Calculated properties

Formula; Functional; dTS(Hf-Cl), breaking bond [angstrom]; ν_imag of the transition state (magnitude, slab frozen) [1/cm]; Total net Bader charge of the adsorbed species in the TS geometry [e]; ZPE difference between transition state and initial state [eV]
reaction Hf(cyclo[CCHCHCHCH])Cp(NH)Cl* → Hf(cyclo[CCHCHCHCH])Cp(NH)* + Cl* on Hf/N-terminated HfN(100); rev-vdW-DF2; 2.96; 24; -1.31; 0.03